Relaxed structures from a DFT study of Ru at the coincidence interface of Ir(111) with Al-terminated α-Al2O3(0001)

They can include metastable forms and reference structures, such as a clean host or a free molecule. Learned potentials proposed many of the starting structures, and made any amorphous part.

A periodic cell (Al32Ir71O48Ru), relaxed in r2SCAN with the first 28 atoms held:
152
Lattice="8.1561 4.7089 0 -8.1561 4.7089 0 0 0 22.6307" pbc="T T T"
O 1.307 0.859 19.34
O 2.683 3.057 19.34
O -2.771 3.213 19.34
O 0.092 3.15 19.34
O 5.385 3.213 19.34
O -1.395 5.411 19.34
O 6.761 5.411 19.34
O -3.987 5.504 19.34
O 4.17 5.504 19.34
O 1.307 5.568 19.34
O 2.683 7.766 19.34
O 0.092 7.859 19.34
Al -1.358 2.355 19.855
Al -5.436 4.71 19.855
Al 2.72 4.71 19.855
Al -1.358 7.064 19.855
Ir 1.306 0.819 21.893
Ir 2.718 3.076 21.893
Ir -2.772 3.174 21.893
Ir 0.058 3.17 21.893
Ir 5.384 3.174 21.893
Ir -1.36 5.43 21.893
Ir 6.796 5.43 21.893
Ir -4.02 5.525 21.893
Ir 1.306 5.528 21.893
Ir 4.136 5.525 21.893
Ir 2.718 7.785 21.893
Ir 0.058 7.879 21.893
Ir -1.358 2.354 1.44
Ir -5.437 4.71 1.44
Ir 2.719 4.708 1.44
Ir -1.359 7.063 1.44
Ir 0.001 0.001 1.474
Ir -4.077 2.355 1.475
Ir 1.36 2.355 1.48
Ir 4.078 2.354 1.474
Ir -2.719 4.71 1.478
Ir 0.002 4.708 1.474
Ir 5.439 4.71 1.478
Ir 1.36 7.063 1.477
Ir -2.716 1.571 3.661
Ir 0.002 1.571 3.664
Ir 2.719 1.57 3.663
Ir -4.078 3.926 3.661
Ir -1.361 3.926 3.656
Ir 1.361 3.924 3.663
Ir 4.082 3.928 3.656
Ir -2.718 6.28 3.661
Ir 0.001 6.279 3.662
Ir 2.72 6.277 3.661
Ir -1.357 8.633 3.661
Ir 1.361 8.63 3.656
Ir -1.356 0.786 5.902
Ir 1.36 0.794 5.909
Ir -5.436 3.141 5.902
Ir -2.715 3.14 5.903
Ir 0.009 3.138 5.909
Ir 2.714 3.135 5.909
Ir 5.437 3.14 5.903
Ir -4.078 5.496 5.902
Ir -1.356 5.493 5.902
Ir 1.361 5.494 5.902
Ir 4.078 5.495 5.903
Ir 0.002 7.852 5.902
Ir 0.01 0.012 8.119
Ir -4.075 2.357 8.121
Ir -1.344 2.356 8.085
Ru 1.362 2.356 8.093
Ir 4.069 2.357 8.119
Ir -5.441 4.722 8.086
Ir -2.716 4.71 8.082
Ir 0.009 4.701 8.119
Ir 2.714 4.7 8.086
Ir 5.44 4.71 8.084
Ir -1.356 7.065 8.086
Ir 1.363 7.065 8.084
Ir -2.665 1.538 10.296
Ir 2.66 1.541 10.283
Ir 0.007 1.636 10.286
Ir -6.742 3.894 10.297
Ir -1.412 3.895 10.296
Ir 1.415 3.889 10.285
Ir 6.741 3.894 10.296
Ir -4.073 3.986 10.297
Ir 4.081 3.986 10.296
Ir -2.663 6.247 10.297
Ir 0.004 6.343 10.298
Ir 2.664 6.25 10.296
Al 0.001 0.002 12.332
Al -4.076 2.355 12.334
Al 4.078 2.355 12.332
Al 0.001 4.708 12.332
O 2.63 1.562 12.848
O 0.038 1.654 12.845
O -1.45 3.914 12.843
O 1.413 3.852 12.847
O 6.707 3.915 12.841
O -4.042 4.01 12.841
O 4.115 4.008 12.844
O -2.663 6.205 12.841
O 5.494 6.205 12.842
O 2.629 6.268 12.842
O 0.038 6.363 12.84
O 1.415 8.561 12.844
Al -1.357 2.355 13.75
Al 2.719 4.709 13.75
Al -1.358 7.064 13.747
Al -5.436 4.71 13.75
Al 1.36 2.355 14.013
Al -2.717 4.71 14.011
Al 5.439 4.709 14.012
Al 1.36 7.064 14.011
O -1.365 0.894 14.995
O -2.621 3.091 14.994
O -0.091 3.08 14.996
O -5.442 3.248 14.994
O 2.713 3.249 14.997
O -6.698 5.445 14.996
O -4.167 5.434 14.995
O 1.458 5.446 14.995
O 3.988 5.435 14.994
O -1.364 5.603 14.993
O -2.62 7.799 14.994
O -0.09 7.789 14.993
Al 0.001 0 15.85
Al 4.079 2.355 15.85
Al 0.001 4.71 15.85
Al -4.077 2.355 15.85
Al -1.358 2.355 16.335
Al -5.436 4.71 16.335
Al 2.72 4.709 16.335
Al -1.358 7.064 16.334
O 0.008 1.461 17.189
O 2.811 1.63 17.189
O -4.071 3.816 17.188
O 4.086 3.816 17.188
O -1.268 3.985 17.188
O 1.263 3.974 17.189
O 6.889 3.985 17.188
O 0.007 6.171 17.188
O -2.815 6.328 17.188
O 2.811 6.339 17.188
O 5.341 6.328 17.188
O 1.263 8.682 17.188
Al 1.36 2.355 18.173
Al -2.718 4.71 18.173
Al 5.439 4.709 18.173
Al 1.36 7.064 18.173
Al 0.001 0.001 18.435
Al -4.077 2.355 18.436
Al 4.079 2.355 18.436
Al 0.001 4.71 18.435

A periodic cell (Al32Ir71O48Ru), relaxed in r2SCAN with the first 28 atoms held:
152
Lattice="8.1561 4.7089 0 -8.1561 4.7089 0 0 0 22.6307" pbc="T T T"
O 1.307 0.859 19.34
O 2.683 3.057 19.34
O -2.771 3.213 19.34
O 0.092 3.15 19.34
O 5.385 3.213 19.34
O -1.395 5.411 19.34
O 6.761 5.411 19.34
O -3.987 5.504 19.34
O 4.17 5.504 19.34
O 1.307 5.568 19.34
O 2.683 7.766 19.34
O 0.092 7.859 19.34
Al -1.358 2.355 19.855
Al -5.436 4.71 19.855
Al 2.72 4.71 19.855
Al -1.358 7.064 19.855
Ir 1.306 0.819 21.893
Ir 2.718 3.076 21.893
Ir -2.772 3.174 21.893
Ir 0.058 3.17 21.893
Ir 5.384 3.174 21.893
Ir -1.36 5.43 21.893
Ir 6.796 5.43 21.893
Ir -4.02 5.525 21.893
Ir 1.306 5.528 21.893
Ir 4.136 5.525 21.893
Ir 2.718 7.785 21.893
Ir 0.058 7.879 21.893
Ir -1.359 2.354 1.442
Ir -5.438 4.709 1.44
Ir 2.72 4.709 1.44
Ir -1.359 7.063 1.44
Ir 0.001 0.001 1.474
Ir -4.076 2.354 1.474
Ir 1.359 2.354 1.478
Ir 4.079 2.354 1.475
Ir -2.718 4.709 1.478
Ir 0 4.708 1.474
Ir 5.438 4.71 1.478
Ir 1.36 7.064 1.478
Ir -2.716 1.571 3.663
Ir 0 1.571 3.663
Ir 2.72 1.57 3.661
Ir -6.796 3.925 3.661
Ir -4.081 3.927 3.656
Ir -1.358 3.923 3.663
Ir 1.364 3.926 3.656
Ir 4.079 3.926 3.662
Ir -2.717 6.278 3.661
Ir 0.001 6.279 3.662
Ir 2.721 6.278 3.661
Ir -1.358 8.629 3.656
Ir -1.356 0.792 5.908
Ir 1.36 0.786 5.902
Ir -5.433 3.139 5.902
Ir -2.711 3.136 5.909
Ir -0.005 3.138 5.909
Ir 2.72 3.139 5.903
Ir 5.439 3.142 5.904
Ir -4.075 5.494 5.903
Ir -1.357 5.493 5.902
Ir 1.36 5.493 5.903
Ir 4.08 5.496 5.902
Ir 0.001 7.851 5.902
Ir -0.003 0.012 8.12
Ir -4.063 2.357 8.12
Ru -1.357 2.356 8.094
Ir 1.35 2.354 8.082
Ir 4.082 2.356 8.121
Ir -5.434 4.71 8.087
Ir -2.709 4.699 8.082
Ir -0.003 4.7 8.119
Ir 2.721 4.71 8.088
Ir 5.447 4.721 8.082
Ir -1.357 7.065 8.086
Ir 1.362 7.065 8.084
Ir -2.66 1.539 10.285
Ir 2.665 1.539 10.295
Ir 0.001 1.635 10.285
Ir -6.74 3.892 10.298
Ir -1.414 3.89 10.284
Ir 1.412 3.892 10.298
Ir 6.743 3.896 10.296
Ir -4.073 3.986 10.298
Ir 4.081 3.986 10.297
Ir -2.664 6.248 10.297
Ir 2.663 6.248 10.297
Ir 0.003 6.343 10.298
Al 0 0.003 12.332
Al -4.074 2.355 12.332
Al 4.079 2.354 12.334
Al -0.001 4.708 12.333
O 2.628 1.56 12.842
O 0.037 1.653 12.848
O -1.449 3.914 12.848
O 1.415 3.851 12.841
O 6.707 3.915 12.843
O -4.04 4.009 12.843
O 4.116 4.009 12.842
O -2.662 6.205 12.842
O 5.493 6.206 12.848
O 2.629 6.269 12.84
O 0.037 6.363 12.841
O 1.415 8.56 12.84
Al -5.436 4.71 13.749
Al 2.72 4.71 13.748
Al -1.358 7.064 13.749
Al -1.358 2.355 13.752
Al 1.359 2.355 14.012
Al -2.717 4.709 14.012
Al 5.439 4.711 14.013
Al 1.36 7.064 14.01
O -1.365 0.894 14.997
O -2.621 3.092 14.997
O -0.089 3.08 14.997
O -5.442 3.248 14.993
O 2.714 3.249 14.994
O -6.698 5.445 14.995
O -4.168 5.435 14.994
O 1.457 5.446 14.993
O 3.987 5.435 14.995
O -1.364 5.604 14.995
O -2.621 7.8 14.994
O -0.089 7.79 14.993
Al -4.077 2.355 15.85
Al 4.079 2.355 15.85
Al 0.001 4.71 15.85
Al 0.001 0.001 15.85
Al -1.358 2.355 16.336
Al -5.436 4.71 16.335
Al 2.72 4.71 16.335
Al -1.358 7.064 16.335
O 0.008 1.461 17.189
O 2.811 1.631 17.188
O -4.071 3.816 17.188
O 4.086 3.816 17.188
O -1.267 3.985 17.189
O 1.263 3.974 17.188
O 6.889 3.984 17.189
O 0.008 6.171 17.188
O -2.815 6.328 17.188
O 2.811 6.339 17.188
O 5.341 6.328 17.189
O 1.263 8.682 17.188
Al 1.361 2.355 18.173
Al -2.718 4.71 18.173
Al 5.439 4.709 18.173
Al 1.36 7.064 18.173
Al 0.001 0.001 18.436
Al -4.077 2.355 18.436
Al 4.079 2.355 18.435
Al 0.001 4.71 18.435

A periodic cell (Al32Ir71O48Ru), relaxed in r2SCAN with the first 28 atoms held:
152
Lattice="8.1561 4.7089 0 -8.1561 4.7089 0 0 0 22.6307" pbc="T T T"
O 1.307 0.859 19.34
O 2.683 3.057 19.34
O -2.771 3.213 19.34
O 0.092 3.15 19.34
O 5.385 3.213 19.34
O -1.395 5.411 19.34
O 6.761 5.411 19.34
O -3.987 5.504 19.34
O 4.17 5.504 19.34
O 1.307 5.568 19.34
O 2.683 7.766 19.34
O 0.092 7.859 19.34
Al -1.358 2.355 19.855
Al -5.436 4.71 19.855
Al 2.72 4.71 19.855
Al -1.358 7.064 19.855
Ir 1.306 0.819 21.893
Ir 2.718 3.076 21.893
Ir -2.772 3.174 21.893
Ir 0.058 3.17 21.893
Ir 5.384 3.174 21.893
Ir -1.36 5.43 21.893
Ir 6.796 5.43 21.893
Ir -4.02 5.525 21.893
Ir 1.306 5.528 21.893
Ir 4.136 5.525 21.893
Ir 2.718 7.785 21.893
Ir 0.058 7.879 21.893
Ir -1.358 2.354 1.439
Ir -5.438 4.709 1.439
Ir 2.719 4.709 1.44
Ir -1.359 7.064 1.439
Ir 0.001 0 1.476
Ir -4.078 2.355 1.474
Ir 1.359 2.354 1.477
Ir 4.08 2.355 1.474
Ir -2.718 4.71 1.478
Ir 0.001 4.708 1.474
Ir 5.439 4.709 1.477
Ir 1.36 7.065 1.477
Ir -2.72 1.572 3.655
Ir 0.001 1.57 3.663
Ir -6.796 3.925 3.662
Ir -4.078 3.925 3.661
Ir -1.357 3.923 3.661
Ir 1.361 3.924 3.66
Ir 4.079 3.925 3.661
Ir -5.432 6.28 3.656
Ir -2.717 6.28 3.661
Ir 0.001 6.276 3.656
Ir 2.72 6.279 3.661
Ir -1.357 8.633 3.662
Ir -1.35 0.781 5.905
Ir 1.355 0.782 5.907
Ir -5.436 3.14 5.901
Ir -2.716 3.139 5.903
Ir 0.002 3.14 5.901
Ir 2.72 3.139 5.903
Ir 5.44 3.141 5.902
Ir -4.078 5.495 5.903
Ir -1.356 5.496 5.903
Ir 1.361 5.497 5.903
Ir 4.081 5.495 5.903
Ir 0.002 7.857 5.905
Ru 0.004 0.002 8.127
Ir -1.35 2.345 8.084
Ir 1.355 2.345 8.081
Ir -4.074 2.357 8.12
Ir 4.081 2.357 8.121
Ir -5.447 4.71 8.085
Ir -2.715 4.71 8.084
Ir 0.004 4.711 8.12
Ir 2.721 4.711 8.088
Ir 5.454 4.71 8.081
Ir -1.35 7.077 8.084
Ir 1.356 7.077 8.082
Ir -2.664 1.539 10.295
Ir 2.666 1.541 10.293
Ir 0.004 1.623 10.286
Ir -6.749 3.897 10.287
Ir -1.412 3.896 10.294
Ir 1.413 3.893 10.296
Ir 6.75 3.899 10.285
Ir -4.073 3.985 10.296
Ir 4.082 3.985 10.296
Ir -2.665 6.248 10.296
Ir 2.665 6.25 10.295
Ir 0.004 6.341 10.296
Al 0.001 0.001 12.337
Al -4.076 2.355 12.335
Al 4.079 2.355 12.335
Al 0.001 4.709 12.335
O 2.629 1.56 12.844
O -1.45 3.913 12.843
O 1.415 3.85 12.842
O -4.041 4.009 12.842
O 4.116 4.009 12.842
O -2.662 6.206 12.842
O 5.493 6.206 12.845
O 2.628 6.269 12.842
O 0.037 6.363 12.843
O 1.413 8.56 12.85
O 0.039 1.653 12.851
O 6.708 3.916 12.851
Al 2.72 4.71 13.748
Al -1.358 2.355 13.751
Al -5.437 4.709 13.751
Al -1.358 7.065 13.75
Al 1.36 2.354 14.013
Al -2.717 4.709 14.011
Al 5.44 4.709 14.013
Al 1.36 7.065 14.013
O -1.365 0.895 14.999
O -2.621 3.091 14.995
O -0.09 3.081 14.996
O -5.442 3.248 14.996
O 2.714 3.249 14.994
O -6.697 5.445 14.998
O -4.167 5.435 14.994
O 1.458 5.445 14.994
O 3.988 5.435 14.994
O -1.364 5.603 14.994
O -2.621 7.799 14.996
O -0.09 7.788 14.998
Al 0.001 0.001 15.851
Al -4.077 2.355 15.85
Al 4.079 2.355 15.85
Al 0.001 4.71 15.85
Al -1.358 2.355 16.336
Al -5.436 4.71 16.336
Al 2.72 4.71 16.335
Al -1.358 7.064 16.336
O 0.008 1.462 17.19
O 2.811 1.63 17.189
O -4.071 3.816 17.189
O 4.085 3.816 17.189
O -1.267 3.985 17.189
O 1.263 3.974 17.189
O 6.889 3.985 17.19
O 0.007 6.17 17.189
O -2.815 6.328 17.189
O 2.811 6.339 17.189
O 5.341 6.328 17.189
O 1.263 8.682 17.189
Al 1.361 2.355 18.173
Al -2.718 4.709 18.173
Al 5.439 4.709 18.173
Al 1.361 7.064 18.173
Al 0.001 0.001 18.436
Al -4.077 2.355 18.436
Al 4.079 2.355 18.435
Al 0.001 4.71 18.435

A periodic cell (Al32Ir71O48Ru), relaxed in r2SCAN with the first 28 atoms held:
152
Lattice="8.1561 4.7089 0 -8.1561 4.7089 0 0 0 22.6307" pbc="T T T"
O 1.307 0.859 19.34
O 2.683 3.057 19.34
O -2.771 3.213 19.34
O 0.092 3.15 19.34
O 5.385 3.213 19.34
O -1.395 5.411 19.34
O 6.761 5.411 19.34
O -3.987 5.504 19.34
O 4.17 5.504 19.34
O 1.307 5.568 19.34
O 2.683 7.766 19.34
O 0.092 7.859 19.34
Al -1.358 2.355 19.855
Al -5.436 4.71 19.855
Al 2.72 4.71 19.855
Al -1.358 7.064 19.855
Ir 1.306 0.819 21.893
Ir 2.718 3.076 21.893
Ir -2.772 3.174 21.893
Ir 0.058 3.17 21.893
Ir 5.384 3.174 21.893
Ir -1.36 5.43 21.893
Ir 6.796 5.43 21.893
Ir -4.02 5.525 21.893
Ir 1.306 5.528 21.893
Ir 4.136 5.525 21.893
Ir 2.718 7.785 21.893
Ir 0.058 7.879 21.893
Ir -1.36 2.353 1.441
Ir -5.438 4.709 1.44
Ir 2.718 4.709 1.443
Ir -1.36 7.062 1.441
Ir -4.078 2.354 1.475
Ir 1.359 2.354 1.479
Ir 4.077 2.353 1.475
Ir -2.719 4.709 1.481
Ir 0 4.708 1.475
Ir 5.436 4.709 1.48
Ir 8.156 4.708 1.476
Ir 1.358 7.064 1.48
Ir -2.718 1.57 3.663
Ir 0.001 1.571 3.664
Ir -6.795 3.925 3.663
Ir -4.08 3.926 3.664
Ir -1.36 3.923 3.661
Ir 1.36 3.922 3.663
Ir 4.076 3.923 3.664
Ir -5.438 6.277 3.665
Ir -2.72 6.279 3.663
Ir -0.001 6.279 3.663
Ir 2.719 6.276 3.661
Ir -1.359 8.632 3.662
Ir -1.357 0.785 5.905
Ir 1.362 0.786 5.91
Ir -2.719 3.14 5.906
Ir -0.002 3.141 5.9
Ir 2.718 3.136 5.91
Ir 5.439 3.141 5.898
Ir -4.081 5.494 5.91
Ir -1.359 5.493 5.905
Ir 1.36 5.493 5.906
Ir 4.077 5.494 5.905
Ir 0.001 7.849 5.905
Ir 2.719 7.845 5.899
Ir 0.002 0.001 8.123
Ir 1.371 2.348 8.121
Ir -4.078 2.357 8.123
Ir -1.356 2.356 8.091
Ir 4.073 2.351 8.144
Ir -5.437 4.72 8.125
Ir -2.719 4.709 8.089
Ir 0.002 4.708 8.122
Ir 2.719 4.709 8.092
Ir 5.438 4.707 8.083
Ir -1.361 7.065 8.086
Ir 1.362 7.066 8.088
Ru 2.64 1.528 10.309
Ir 0.001 1.639 10.304
Ir -1.419 3.892 10.3
Ir 1.42 3.888 10.305
Ir 6.739 3.893 10.295
Ir -4.076 3.995 10.307
Ir 4.079 3.983 10.299
Ir -2.668 6.247 10.299
Ir 2.659 6.245 10.3
Ir 5.487 6.243 10.3
Ir -0.003 6.339 10.3
Ir 1.418 8.596 10.305
Al -0.003 4.715 12.331
Al 8.148 4.706 12.329
Al -4.057 7.075 12.33
Al 4.081 7.056 12.332
O 2.628 1.553 12.772
O 0.036 1.655 12.834
O -1.448 3.914 12.845
O 1.417 3.853 12.83
O -4.037 4.007 12.828
O 2.629 6.269 12.847
O 1.414 8.559 12.83
O 6.706 3.914 12.858
O 4.119 4.013 12.853
O -2.657 6.205 12.852
O 5.494 6.204 12.852
O 0.039 6.364 12.852
Al -5.435 4.715 13.728
Al -1.357 2.356 13.751
Al 2.72 4.71 13.75
Al -1.355 7.064 13.758
Al 1.361 2.356 13.994
Al -2.715 4.71 14.011
Al 5.44 4.71 14.02
Al 1.362 7.065 14.012
O -1.362 0.897 14.998
O -2.621 3.093 14.994
O -0.087 3.081 14.988
O 2.714 3.242 14.981
O -5.439 3.253 14.986
O -6.696 5.449 14.973
O -4.172 5.441 14.978
O 1.459 5.443 14.995
O 3.987 5.434 15
O -1.363 5.603 14.999
O -2.618 7.801 15.002
O -0.085 7.791 14.997
Al 0.006 0.004 15.848
Al 4.079 2.356 15.849
Al -4.077 2.357 15.85
Al 0.002 4.708 15.85
Al -1.357 2.355 16.336
Al -5.434 4.71 16.326
Al 2.72 4.712 16.335
Al -1.357 7.065 16.34
O 0.011 1.462 17.185
O 2.811 1.63 17.182
O -4.07 3.818 17.184
O 4.084 3.815 17.187
O -1.266 3.984 17.188
O 1.264 3.973 17.187
O 6.89 3.986 17.19
O 0.009 6.171 17.19
O -2.816 6.327 17.188
O 2.81 6.342 17.188
O 5.341 6.329 17.189
O 1.265 8.686 17.183
Al 1.362 2.355 18.173
Al -2.717 4.709 18.174
Al 5.439 4.71 18.174
Al 1.361 7.065 18.173
Al 0.001 0.001 18.435
Al -4.077 2.355 18.436
Al 4.079 2.355 18.436
Al 0.002 4.71 18.436

A slab (Al32Ir71O48Ru), relaxed in r2SCAN with the first 28 atoms held:
152
Lattice="8.1561 4.7089 0 -8.1561 4.7089 0 0 0 33.25" pbc="T T F"
O 1.308 0.858 13.185
O 0.092 3.149 13.185
O 2.684 3.057 13.185
O -2.77 3.213 13.185
O 5.386 3.213 13.185
O -1.394 5.411 13.185
O 6.762 5.411 13.185
O -3.986 5.504 13.185
O 4.17 5.504 13.185
O 1.308 5.567 13.185
O 2.684 7.766 13.185
O 0.092 7.858 13.185
Al -1.357 2.355 13.699
Al -5.436 4.709 13.699
Al 2.721 4.709 13.699
Al -1.357 7.064 13.699
Ir 1.307 0.819 15.738
Ir 2.719 3.075 15.738
Ir -2.771 3.173 15.738
Ir 0.058 3.17 15.738
Ir 5.385 3.173 15.738
Ir -1.359 5.43 15.738
Ir 6.797 5.43 15.738
Ir -4.02 5.525 15.738
Ir 1.307 5.528 15.738
Ir 4.136 5.525 15.738
Ir 2.719 7.784 15.738
Ir 0.058 7.879 15.738
Al 0.002 0 6.497
Al -4.076 2.355 6.496
Al 4.08 2.355 6.496
Al 0.002 4.709 6.497
O 2.613 1.554 6.673
O 0.042 1.671 6.673
O 1.429 3.84 6.673
O -1.465 3.908 6.673
O 6.691 3.908 6.673
O -4.037 4.026 6.673
O 4.119 4.026 6.673
O -2.649 6.194 6.673
O 5.508 6.194 6.673
O 2.613 6.262 6.673
O 0.042 6.38 6.673
O 1.429 8.549 6.673
Al -1.357 2.355 7.565
Al -5.435 4.709 7.565
Al 2.721 4.709 7.565
Al -1.357 7.064 7.565
Al 1.361 2.355 7.829
Al -2.717 4.709 7.829
Al 5.439 4.709 7.829
Al 1.361 7.064 7.829
O -1.354 0.888 8.834
O -2.629 3.085 8.834
O -0.089 3.091 8.834
O -5.432 3.243 8.834
O 2.724 3.243 8.834
O -6.707 5.44 8.834
O -4.167 5.445 8.834
O 1.449 5.44 8.834
O 3.989 5.445 8.834
O -1.354 5.598 8.834
O -2.629 7.794 8.834
O -0.089 7.8 8.834
Al 0.002 0 9.714
Al -4.076 2.355 9.714
Al 4.08 2.355 9.714
Al 0.002 4.709 9.714
Al -1.357 2.355 10.162
Al -5.435 4.709 10.162
Al 2.721 4.709 10.162
Al -1.357 7.064 10.162
O 0.007 1.462 11.033
O 2.811 1.628 11.033
O -4.071 3.817 11.033
O 4.085 3.817 11.033
O -1.267 3.982 11.033
O 1.266 3.974 11.033
O 6.889 3.982 11.033
O 0.007 6.171 11.033
O -2.812 6.329 11.033
O 2.811 6.337 11.033
O 5.344 6.329 11.033
O 1.266 8.683 11.033
Al 1.361 2.355 12.014
Al -2.717 4.709 12.014
Al 5.439 4.709 12.014
Al 1.361 7.064 12.014
Al 0.002 0 12.284
Al -4.076 2.355 12.284
Al 4.08 2.355 12.284
Al 0.002 4.709 12.284
Ir 0.001 0.001 17.947
Ir -4.077 2.354 17.948
Ir -1.358 2.354 17.915
Ir 4.078 2.354 17.947
Ir -5.437 4.709 17.916
Ir 0.002 4.708 17.947
Ir 2.719 4.708 17.916
Ir -1.359 7.063 17.916
Ir 1.36 2.355 17.957
Ir -2.719 4.71 17.955
Ir 5.439 4.71 17.955
Ir 1.36 7.063 17.955
Ir -2.716 1.571 20.137
Ir 0.002 1.571 20.139
Ir 2.721 1.57 20.139
Ir -4.077 3.925 20.137
Ir -1.359 3.925 20.132
Ir 1.361 3.924 20.138
Ir 4.082 3.926 20.133
Ir -2.717 6.279 20.136
Ir 0.001 6.279 20.137
Ir 2.721 6.278 20.137
Ir -1.356 8.633 20.137
Ir 1.361 8.631 20.132
Ir -1.355 0.786 22.374
Ir 1.361 0.794 22.38
Ir -5.436 3.141 22.373
Ir -2.715 3.141 22.374
Ir 0.009 3.136 22.38
Ir 2.714 3.136 22.38
Ir 5.438 3.14 22.374
Ir -4.077 5.495 22.374
Ir -1.356 5.492 22.373
Ir 1.361 5.493 22.374
Ir 4.08 5.493 22.374
Ir 0.004 7.85 22.374
Ir 0.009 0.011 24.58
Ir -4.076 2.356 24.577
Ir -1.345 2.355 24.576
Ru 1.362 2.355 24.596
Ir 4.069 2.355 24.58
Ir -5.441 4.72 24.576
Ir -2.716 4.71 24.58
Ir 0.008 4.699 24.58
Ir 2.715 4.7 24.576
Ir 5.44 4.71 24.581
Ir -1.356 7.064 24.573
Ir 1.362 7.064 24.581
Ir -2.718 1.569 26.746
Ir 0.011 1.576 26.742
Ir 2.712 1.576 26.743
Ir -6.793 3.926 26.749
Ir -4.073 3.924 26.747
Ir -1.357 3.924 26.749
Ir 1.363 3.914 26.743
Ir 4.08 3.925 26.748
Ir -2.713 6.278 26.746
Ir 0.002 6.283 26.747
Ir 2.721 6.282 26.746
Ir -1.359 8.632 26.746

A slab (Al32Ir71O48Ru), relaxed in r2SCAN with the first 28 atoms held:
152
Lattice="8.1561 4.7089 0 -8.1561 4.7089 0 0 0 33.25" pbc="T T F"
O 1.308 0.858 13.185
O 0.092 3.149 13.185
O 2.684 3.057 13.185
O -2.77 3.213 13.185
O 5.386 3.213 13.185
O -1.394 5.411 13.185
O 6.762 5.411 13.185
O -3.986 5.504 13.185
O 4.17 5.504 13.185
O 1.308 5.567 13.185
O 2.684 7.766 13.185
O 0.092 7.858 13.185
Al -1.357 2.355 13.699
Al -5.436 4.709 13.699
Al 2.721 4.709 13.699
Al -1.357 7.064 13.699
Ir 1.307 0.819 15.738
Ir 2.719 3.075 15.738
Ir -2.771 3.173 15.738
Ir 0.058 3.17 15.738
Ir 5.385 3.173 15.738
Ir -1.359 5.43 15.738
Ir 6.797 5.43 15.738
Ir -4.02 5.525 15.738
Ir 1.307 5.528 15.738
Ir 4.136 5.525 15.738
Ir 2.719 7.784 15.738
Ir 0.058 7.879 15.738
Al -4.076 2.355 6.498
Al 4.08 2.355 6.498
Al -8.154 4.709 6.498
Al 0.002 4.709 6.498
O 2.613 1.553 6.673
O 0.042 1.671 6.673
O 1.43 3.84 6.673
O -1.465 3.908 6.673
O 6.691 3.908 6.673
O -4.037 4.026 6.673
O 4.12 4.026 6.673
O -2.649 6.194 6.673
O 5.508 6.194 6.673
O 2.613 6.262 6.673
O 0.041 6.38 6.673
O 1.43 8.548 6.673
Al -1.357 2.355 7.566
Al -5.435 4.709 7.566
Al 2.721 4.709 7.566
Al -1.357 7.064 7.566
Al 1.361 2.355 7.829
Al -2.716 4.709 7.829
Al 5.439 4.709 7.829
Al 1.361 7.064 7.829
O -1.354 0.888 8.834
O -2.629 3.085 8.834
O -0.089 3.091 8.834
O -5.432 3.243 8.834
O 2.724 3.243 8.834
O -6.707 5.439 8.834
O -4.167 5.445 8.834
O 1.449 5.439 8.834
O 3.989 5.445 8.834
O -1.354 5.597 8.834
O -2.629 7.794 8.834
O -0.089 7.8 8.834
Al 0.002 0 9.714
Al -4.076 2.355 9.714
Al 4.08 2.355 9.714
Al 0.002 4.709 9.714
Al -1.357 2.355 10.163
Al -5.435 4.709 10.163
Al 2.72 4.709 10.163
Al -1.357 7.064 10.163
O 0.007 1.462 11.034
O 2.811 1.628 11.034
O -4.071 3.817 11.034
O 4.085 3.817 11.034
O -1.266 3.982 11.034
O 1.266 3.974 11.034
O 6.89 3.982 11.034
O 0.007 6.171 11.034
O -2.812 6.329 11.034
O 2.812 6.337 11.034
O 5.344 6.329 11.034
O 1.266 8.683 11.034
Al 1.362 2.355 12.016
Al -2.717 4.709 12.015
Al 5.439 4.709 12.015
Al 1.361 7.064 12.015
Al -4.076 2.355 12.284
Al 4.08 2.355 12.284
Al -8.154 4.709 12.284
Al 0.002 4.709 12.284
Ir -4.077 2.354 17.947
Ir -1.359 2.354 17.915
Ir -8.155 4.709 17.949
Ir -5.437 4.709 17.916
Ir 0.001 4.708 17.947
Ir 2.719 4.708 17.917
Ir -4.078 7.062 17.948
Ir -1.359 7.062 17.915
Ir 1.361 2.354 17.956
Ir -2.719 4.709 17.957
Ir 5.438 4.709 17.955
Ir 1.36 7.064 17.956
Ir -2.717 1.57 20.135
Ir 0.002 1.57 20.138
Ir -6.795 3.925 20.137
Ir -4.078 3.925 20.138
Ir -1.358 3.924 20.134
Ir 1.361 3.924 20.137
Ir 4.079 3.923 20.138
Ir -5.435 6.278 20.14
Ir -2.718 6.279 20.137
Ir 0.001 6.279 20.136
Ir 2.721 6.276 20.134
Ir -1.355 8.633 20.134
Ir -1.356 0.785 22.374
Ir 1.362 0.786 22.378
Ir -2.718 3.14 22.373
Ir 0 3.141 22.367
Ir 2.721 3.137 22.378
Ir 5.441 3.141 22.367
Ir -4.078 5.495 22.378
Ir -1.359 5.494 22.374
Ir 1.361 5.492 22.374
Ir 4.08 5.492 22.374
Ir 0.003 7.849 22.374
Ir 2.721 7.845 22.367
Ir -4.077 2.354 24.578
Ir -1.357 2.355 24.574
Ir 1.367 2.351 24.604
Ir -8.155 4.708 24.585
Ir -5.435 4.716 24.598
Ir -2.716 4.708 24.587
Ir 0.001 4.708 24.578
Ir 2.72 4.71 24.581
Ir 5.44 4.708 24.58
Ir -4.082 7.06 24.602
Ir -1.358 7.064 24.574
Ir 1.362 7.063 24.58
Ir 0.005 1.568 26.75
Ir -6.793 3.928 26.75
Ir -4.076 3.928 26.75
Ir 1.366 3.924 26.75
Ir 4.076 3.922 26.75
Ru -5.435 6.278 26.729
Ir -2.719 6.277 26.749
Ir -2.716 1.57 26.753
Ir -1.355 3.922 26.753
Ir 0.001 6.279 26.753
Ir 2.722 6.28 26.753
Ir -1.358 8.631 26.753
